{"formula": "Tb2Mg3Co2", "sg": "Cmmm", "xc": "r²SCAN", "remark": "4f moments left out", "highest magnetic moment on any atom [μ_B]": 1.46, "magnetization [T]": 0.00, "magnitude of the spin polarization at the Fermi level [%]": 0.00, "energetic preference for ferromagnetism over the lowest-lying alternative ordering [meV per magnetic atom]": -28}
{"formula": "Sc3MgIn4", "sg": "I4/mmm", "xc": "r²SCAN", "remark": "the magnetic order is undecided", "highest magnetic moment on any atom [μ_B]": 0.38, "magnetization [T]": 0.06, "magnitude of the spin polarization at the Fermi level [%]": 10, "energetic preference for ferromagnetism over the lowest-lying alternative ordering [meV per magnetic atom]": 1}